formula & symmetry & method & cell volume per atom [Å3/atom] \\
\hline
TiMo3Ru4 & P-6m2 & DFT-r2SCAN & 14.6 \\